Computed values

* TaN (space group P-6m2), WC-type, [0001] tension under a constant hydrostatic tensile stress of 2 GPa, other stress components relaxed, stress and strain relative to the hydrostatic state: r²SCAN lateral strain ε_lat normal to the plane containing the load axis and [2-1-10] at 15% longitudinal tensile strain -1.5 %
* MoSi2 (space group I4/mmm), C11b, tension ∥ [100], all other σij = 0: r²SCAN (remark: past the first instability in r2SCAN) lateral strain ε_lat normal to the plane containing the load axis and [010] at 15% longitudinal tensile strain -1.6 %, lateral strain ε_lat normal to the plane containing the load axis and [010] at 16.4% longitudinal tensile strain -1.7 %, lateral strain ε_lat normal to the plane containing the load axis and [010] at 17.5% longitudinal tensile strain -1.8 %, lateral strain ε_lat normal to the plane containing the load axis and [010] at 18.1% longitudinal tensile strain -1.8 %, lateral strain ε_lat normal to the plane containing the load axis and [010] at 18.8% longitudinal tensile strain -1.8 %, lateral strain ε_lat normal to the plane containing the load axis and [010] at 20% longitudinal tensile strain -1.6 %
* GaP (space group F-43m), under uniaxial tension along [100], all other stress components relaxed: r²SCAN transverse strain along [010] at 1% tensile strain -0.3 %, transverse strain along [010] at 2.5% tensile strain -0.7 %, transverse strain along [010] at 5% tensile strain -1.3 %, transverse strain along [010] at 7.5% tensile strain -1.9 %, transverse strain along [010] at 10% tensile strain -2.4 %, transverse strain along [010] at 12.5% tensile strain -2.8 %
* C (space group P63/mmc), graphite-type, tensile axis ∥ [0001], all other σij = 0: r2SCAN+rVV10 transverse strain along [2-1-10] at 15% tensile strain 0.0 %, transverse strain along [2-1-10] at 17.5% tensile strain 0.0 %, transverse strain along [2-1-10] at 20% tensile strain 0.0 %, transverse strain along [2-1-10] at 22.5% tensile strain 0.0 %
* Ru (space group P63/mmc), in tension along [10-11], other stresses relaxed: r²SCAN lateral strain ε_lat normal to the plane containing the load axis and [-12-10] at 10.6% longitudinal tensile strain -3.6 %, lateral strain ε_lat normal to the plane containing the load axis and [-12-10] at 11.2% longitudinal tensile strain -4.3 %, lateral strain ε_lat normal to the plane containing the load axis and [-12-10] at 12.5% longitudinal tensile strain -13.3 %
* SiO2 (space group P3121), α-quartz phase, tensile loading in the [10-10] direction, remaining stresses relaxed to zero: r²SCAN (remark: past the peak, where the crystal may have given way) transverse strain along [-12-10] at 45% tensile strain -2.7 %
* CaF2 (space group Fm-3m), C1 (fluorite) structure, fully relaxed tensile deformation in the [111] direction: r²SCAN lateral strain ε_lat normal to the plane containing the load axis and [1-10] at 1% longitudinal tensile strain -0.3 %, lateral strain ε_lat normal to the plane containing the load axis and [1-10] at 2.5% longitudinal tensile strain -0.8 %, lateral strain ε_lat normal to the plane containing the load axis and [1-10] at 5% longitudinal tensile strain -1.5 %, lateral strain ε_lat normal to the plane containing the load axis and [1-10] at 7.5% longitudinal tensile strain -2.2 %, lateral strain ε_lat normal to the plane containing the load axis and [1-10] at 10% longitudinal tensile strain -2.8 %
* AlN (space group P63mc), ordered Sn-for-Al substitution (1 per 8 Al sites), wurtzite phase, neutral Al7SnN8 cell with P3m1 symmetry, under uniaxial tensile stress in the [0001] direction: r²SCAN (remark: run without spin, though a magnetic state lies lower at the highest stress) lateral strain ε_lat normal to the plane containing the load axis and [2-1-10] at 11.9% longitudinal tensile strain -1.6 %, lateral strain ε_lat normal to the plane containing the load axis and [2-1-10] at 12.5% longitudinal tensile strain -1.6 %
* NbN (space group Fm-3m), under uniaxial tension along [111], all other stress components relaxed: r²SCAN (remark: in r2SCAN the structure is unstable, or nearly so, even before it's strained) transverse strain along [1-10] at 60% tensile strain -9.4 %
* TaAl3 (space group I4/mmm), D022 structure, in tension along [110], other stresses relaxed: r²SCAN lateral strain ε_lat normal to the plane containing the load axis and [001] at 15% longitudinal tensile strain -1.1 %, lateral strain ε_lat normal to the plane containing the load axis and [001] at 17.5% longitudinal tensile strain -1.1 %, lateral strain ε_lat normal to the plane containing the load axis and [001] at 20% longitudinal tensile strain -1.2 %, lateral strain ε_lat normal to the plane containing the load axis and [001] at 22.5% longitudinal tensile strain -1.3 %
* Au (space group Fm-3m), under uniaxial tension along [110], all other stress components relaxed: r²SCAN lateral strain ε_lat normal to the plane containing the load axis and [001] at 1% longitudinal tensile strain -0.1 %, lateral strain ε_lat normal to the plane containing the load axis and [001] at 2.5% longitudinal tensile strain -0.1 %, lateral strain ε_lat normal to the plane containing the load axis and [001] at 3.1% longitudinal tensile strain -0.2 %, lateral strain ε_lat normal to the plane containing the load axis and [001] at 3.8% longitudinal tensile strain -0.2 %, lateral strain ε_lat normal to the plane containing the load axis and [001] at 4.3% longitudinal tensile strain -0.2 %, lateral strain ε_lat normal to the plane containing the load axis and [001] at 5% longitudinal tensile strain -0.2 %
* Al (space group Fm-3m), [111] compression with full transverse and shear relaxation: r²SCAN transverse strain ε_[1-10] under an applied compressive strain of 0.8% 0.2 %, transverse strain ε_[1-10] under an applied compressive strain of 2% 0.6 %, transverse strain ε_[1-10] under an applied compressive strain of 4% 1.3 %, transverse strain ε_[1-10] under an applied compressive strain of 6% 2.2 %, transverse strain ε_[1-10] under an applied compressive strain of 8% 3.1 %, transverse strain ε_[1-10] under an applied compressive strain of 10% 4.2 %